{"formula": "YPd2Sn", "sg": "Fm-3m", "xc": "DFT-r2SCAN", "share of sunlight that a flat surface absorbs [%]": 44, "plasmonic quality −ε1/ε2 at 633 nm": 0.42, "reflectance at 633 nm [%]": 57, "transmittance of daylight through a film 10 nm thick [%]": 42, "contrast of the reflectance between polarisations at 633 nm [points]": 0, "ratio of the second-greatest to the greatest of the three principal plasma energies": 1}
{"formula": "hexagonal HgIn₂TaSe₂", "sg": "P-6m2", "xc": "r²SCAN+rVV10", "share of sunlight that a flat surface absorbs [%]": 38, "plasmonic quality −ε1/ε2 at 633 nm": 0.54, "reflectance at 633 nm [%]": 62, "transmittance of daylight through a film 10 nm thick [%]": 36, "contrast of the reflectance between polarisations at 633 nm [points]": 39}